{"compound": "La6CoIn2C", "space_group": "R-3", "method": "r²SCAN", "optical reflectivity R at 450 nm [%]": 52, "optical reflectivity R at 550 nm [%]": 53, "optical reflectivity R at 633 nm [%]": 50, "optical reflectivity R at 650 nm [%]": 49}